one-shot HSE06 on r²SCAN+rVV10 orbitals and geometries run on freestanding ZrO2 membrane with (100) faces and 6 cation layers, derived from the polar oIII polymorph (Pca2_1), polar c axis, 1×2 surface cell (51 Å²), unpassivated, 2 Ga_Zr + 1 V_O per cell, Ga in the subsurface (second) cation layer (remark: not checked against measurements; includes the doped film's leaving its phase) finished: E_sol per Ga (β-Ga2O3 → monoclinic ZrO2) = 0.263 eV per Ga
LDA on r²SCAN+rVV10 geometries run on vacuum-separated Hf0.5Zr0.5O2 (001) slab containing 6 cation layers and constructed from the monoclinic structure (space group P21/c), Hf and Zr alternating by plane, 2×1 in-plane cell, bare surfaces, substitutional Ga on Hf (2) and O vacancies (1) per 53 Å² cell, dopants in the subsurface cation layer at the face with the lower undoped vacuum level (remark: not checked against measurements; includes a lasting rearrangement of the host) finished: E_sol per Ga (β-Ga2O3 → monoclinic HfO2) = 0.581 eV per Ga, vacuum-level shift on doping at the face where the level was initially higher minus that at the face where it was initially lower = -0.50 eV